First-principles data

orthorhombic MgNiPt2O6 (space group Cmmm, #65) | r²SCAN + spin-orbit coupling | spin-splitting energy ΔE (VB): 0.00 meV | spin-splitting coefficient αVB: 0.00 eV Å | conduction-band spin splitting: 0.00 meV | coefficient α of the linear-in-k spin splitting in the conduction band: 0.00 eV Å
monoclinic Lu5As2O10Cl (space group C2/m, #12) | r2SCAN | density-of-states mass of conduction electrons: 1.9 m_0 | conduction band effective density of states Nc at room temperature: 6.7e+19 per cm³ | energy separation between the two lowest conduction bands: 0.53 eV | hole mass: 3.2 m_0 | effective hole mass for density of states calculations: 6.1 m_0 | effective density of states in the valence band at room temperature: 3.8e+20 per cm³